MgInGaF6 (P312)
functional: r²SCAN
maximum polar LO phonon wavenumber: 559 1/cm

MgIn2GeN4 (I-42m)
functional: r²SCAN
maximum polar LO phonon wavenumber: 722 1/cm

RhTe6Br3 (R-3c)
functional: r2SCAN and r2SCAN+rVV10
maximum polar LO phonon wavenumber: 207 1/cm

Ca2MnHfO6 (P21/c)
functional: r2SCAN+U and HSE06
maximum polar LO phonon wavenumber: 766 1/cm